V_O–H complex near the a-Al2O3/bixbyite In2O3(001) interface, within non-crystalline Al2O3, 1.2 Å from interface no. 1
functional: HISS
remark: one site in one model; a lower structure may be missing; the passivant doesn't stay bonded at the defect; includes a wider rearrangement of the stack; its depth differs with its charge; not checked against measurements
ΔE_r (exothermic if negative) for passivation with H2 molecules as the atom source or sink, at ε_F = midgap of In2O3 (bixbyite): -2.26 eV